Simulation summary

When a neutral Li vacancy (9-fold site) in hexagonal Li3Sb (P63/mmc) (under +2.4% of biaxial strain in the (0001) plane, 24-atom cell, Sb-rich) is calculated with SCAN (remark: doubtful: it includes the strain energy of another functional's geometry), the defect formation energy is 0.88 eV. When a neutral Ni-on-Pt antisite (next to 12 Pt) in Pt3Ni (P-6m2) (36-atom cell, Pt-rich) is calculated with r2SCAN (remark: doubtful: the run may have ended in a false, metastable or unconverged electronic or spin state), the defect formation energy is -0.02 eV.